Compound  Symmetry  Functional  Volume [Å³/atom]
Mg1 Si2 Y1  No. 62  DFT-r2SCAN  20
Nb1 Rh2 Zn1  No. 139  DFT-r2SCAN  15
Ba1 F6 K1 Ti1  No. 15  r²SCAN+U  18
WRuP  Pnma  DFT-r2SCAN  13
KHg2-type SrAl₂  -  DFT-r2SCAN  25
Cu3 Ni2  No. 166  DFT-r2SCAN  11
Au2 K1 La1 Sb2  No. 164  r²SCAN+rVV10  29
C12 Ca1  No. 191  r²SCAN+rVV10  9
Au2 Ni1 Sb6  No. 162  r²SCAN+rVV10  24
LaGaO2S  P4mm  DFT-r2SCAN  17
Pd6 Sc1 Zr1  No. 123  DFT-r2SCAN  16
Ti2CoGa2  I41/amd  DFT-r2SCAN  15
La2 Pt2 Y3  No. 12  DFT-r2SCAN  29
F3 O2 V2  No. 2  r²SCAN+U  11
Hf2 N2 O1  No. 14  DFT-r2SCAN  12
Al5 Ca1 Cu1 Pt1  No. 44  DFT-r2SCAN  18